niobium tungsten sulfide NbWS4, v_S^0 (next to 2 Nb and 1 W) in a sheet, periodic cell with 36 atoms
functional: LDA
N(E) within ~0.4 eV of E_F: 0.457 states/eV per atom

Se1 Te2 Zn3 [No. 36], v_Te^0 (site 2 of 2), periodic cell with 24 atoms
functional: PBE
calculated largest energy gap near the Fermi level: 1.107 eV
calculated energy separation between the highest filled and lowest empty states: 1.107 eV

Cl1 Nb2 S5 Se2 Sn2 [No. 8], two widely spaced dopants
functional: PET-MAD-S 1.6 (machine-learned potential)
remark: doubtful: it includes the strain energy of another functional's geometry
energy change ΔE on forming the pair from isolated defects: 1.007 eV

Ru, (10-10) film, about 12 Å thick, with Cu for the outermost Ru
functional: PBEsol
WF: 5.1 eV

GaAl2As2Sb [Cm]
functional: PBE
volume per atom: 26 A^3/atom

(001) B1 InN surface, 9.3 Å thick film
functional: PBEsol
remark: doubtful
WF: 4.3 eV

sodium manganese oxide NaMnO2 [No. 2], Ti_Mn, 1-in-8 replacement
functional: PBE
calculated largest energy gap near the Fermi level: 1.198 eV
calculated energy separation between the highest filled and lowest empty states: 0.077 eV

ordered InSb0.25P0.75 [No. 215]
functional: LDA
alloy formation enthalpy from the F-43m parent compounds InP and InSb: 41.27 meV per atom

molybdenum vanadium sulfide MoVS4 [No. 187], Va_S^0 (next to 3 Mo), periodic cell with 24 atoms
functional: LDA
N(E) within ~0.4 eV of E_F: 0.454 states/eV per atom
spin polarization near E_F: -7.64 %
net μ_spin per cell: 1.704 μ_B
maximum spin magnetic moment on a single atom: 0.419 μ_B

C1 Hf1 N1 Zr1 [No. 160], v_N^0, periodic cell with 28 atoms
functional: PBEsol
N(E) within ~0.4 eV of E_F: 0.233 states/eV per atom

InSc2BN4 [Cm], (010) surface, 5.2 Å film
functional: HSEsol
remark: doubtful: the cells may differ in a second way, such as a distortion that only some of them made, so their differences needn't come from the stated change
calculated band gap: 1.6 eV

(11-20) B1 In1 P1 Sb1 surface [No. 156], 3.9 Å thick film
functional: WC
ionisation energy: 5.1 eV